Computed values

When unstrained ZrS3 (ZrSe3 type, P21/m) is measured, the smallest direct gap is 2.57 eV (single crystal, E perpendicular to b, optical absorption). Calculations on ZrS3 (zirconium sulfide) in No. 11 (-2% biaxial strain in the (001) plane) with GFN1-xTB (tight binding) (remark: doubtful: it relaxed to a cell whose proportions differ from the given one's by over 8%) yield a theoretical minimum direct energy gap of 1.160 eV.
With PET-OMat-S (machine-learned potential), we obtain for RuCoSi4 (ruthenium cobalt silicide) in No. 123 a volume per atom of 14.1 Å^3/atom.